Formula & Symmetry & Case & Functional & Remark & Result & experimental value \\
\hline
intermetallic V$_8$Au(110) slab & #139 & film thickness 12.5 Å & vdW-DF3-opt1 & doubtful: it includes the strain energy of another functional's geometry & E$_{surf}$ 3.3 J/m^2 & - \\
β-Ge$_3$N$_4$ & - & point defect Re$_{Ge}$, 1-in-18 replacement & r²SCAN & - & computed largest spacing between adjacent energy levels near the Fermi level 1.545 eV; computed occupied-unoccupied gap 0.432 eV & - \\
intermetallic ScTaAu$_8$ & #83 & - & r²SCAN & - & shear sound speed (polycrystalline) 1.584 km s⁻¹; Debye temperature derived from elastic moduli 205.1 K & - \\
Sr4Cu4Si3Ge5 & Cm & - & HSE12s & - & computed E$_{gap}$ 0.0 eV & - \\
zirconium indium sulfide (Zr$_2$InS$_4$) & #10 & neutral point defect v$_{Zr}$ (site 1 of 2), 28-atom supercell, elemental reference states & vdW-DF-cx & doubtful: it includes the strain energy of another functional's geometry & formation energy 4.2 eV & - \\
intermetallic RuRh$_2$Pd(11$\bar{2}$0) slab & #166 & film thickness 8.0 Å & r²SCAN & - & mean nearest-neighbor separation 2.579 Å; distance between the top and bottom atomic planes of the slab 6.827 Å; min. internuclear distance 2.499 Å & - \\
lanthanum nickel silicide (La$_3$Ni$_2$Si$_3$) & #63 & (001) surface plane, film thickness 7.6 Å & HSE06 & - & electron work function 3.7 eV & - \\
intermetallic Co$_2$Pt$_4$Ni$_3$ & #12 & - & r²SCAN & doubtful: it includes the strain energy of another functional's geometry & heat of formation -0.1 eV atom⁻¹ & - \\
titanium zinc oxide (Ti$_2$ZnO) & #63 & (001) surface plane, film thickness 8.2 Å & v2-sregTM & - & electron work function 3.8 eV & - \\
As4 Ga4 In1 P1(11$\bar{2}$0) slab & #160 & film thickness 6.0 Å & r²SCAN+D3(BJ)-ATM & - & valence band maximum below the vacuum level 5.3 eV & - \\
intermetallic TiTa(001) slab & #129 & film thickness 12.9 Å & r²SCAN & - & electronic DOS in a window of about ±0.2 eV centered on the Fermi energy 1.544 states/eV per atom & - \\
intermetallic Mg$_4$IrCu$_2$(0001) slab & #166 & film thickness 21.1 Å & r²SCAN & - & computed E$_{gap}$ 0.0 eV & - \\
titanium niobium carbide (Ti$_3$Nb$_3$C$_2$) & #25 & - & r²SCAN & - & V/N 15 Å³/atom & - \\
intermetallic PtPd$_2$Au(11$\bar{2}$0) slab & #166 & film thickness 11.1 Å & r²SCAN+SOC & - & electronic DOS in a window of about ±0.2 eV centered on the Fermi energy 1.306 states/eV per atom & - \\
C1 Fe6 Si2 & #189 & - & HSE12s & - & electronic DOS in a window of about ±0.4 eV centered on the Fermi energy 0.320 states/eV per atom; spin polarization around the Fermi energy -25.18 %; largest local magnetic moment (spin contribution) 3.433 μB & - \\
As1 Rh1 Te1(010) slab & #29 & film thickness 12.3 Å & r²SCAN & - & computed E$_{gap}$ 0.4 eV & - \\
Se1 Te6 Zn7 & #160 & - & MS1 & - & computed largest spacing between adjacent energy levels near the Fermi level 1.067 eV; computed occupied-unoccupied gap 1.067 eV & - \\
manganese rhodium cobalt silicide (MnRhCoSi) & #216 & - & HSE06 & - & electronic DOS in a window of about ±0.4 eV centered on the Fermi energy 0.227 states/eV per atom; spin polarization around the Fermi energy 52.41 %; largest local magnetic moment (spin contribution) 3.807 μB & - \\
As2 Ga3 In1 P2 & #8 & - & LAK & doubtful: it includes the strain energy of another functional's geometry & mixing energy relative to In$_2$PAs and Ga$_2$PAs in the Pmc21 structure 28.82 meV per atom & - \\
hexagonal delafossite ScCuO$_2$ & - & - & DD-r²SCANH & - & computed largest spacing between adjacent energy levels near the Fermi level 3.995 eV; computed occupied-unoccupied gap 3.995 eV & ScCuO2 (phase not stated): band gap = 3.5 eV \\
lanthanum zinc germanide (La$_2$Zn$_6$Ge$_3$) & #189 & - & PBEsol & - & electronic DOS in a window of about ±0.4 eV centered on the Fermi energy 0.174 states/eV per atom & - \\
intermetallic Ti$_2$WRu & #123 & point defect Pd$_{Ru}$, doped with 10% palladium & r²SCAN & - & electronic DOS in a window of about ±0.4 eV centered on the Fermi energy 0.739 states/eV per atom & - \\
Rb4PtAsP & C2/m & - & WC & - & electronic DOS in a window of about ±0.4 eV centered on the Fermi energy 0.701 states/eV per atom & - \\
VIr3 & Pm-3m & Ag substituting for V, 1 in 8 & PBEsol & - & substitutional energy 3.3 eV & - \\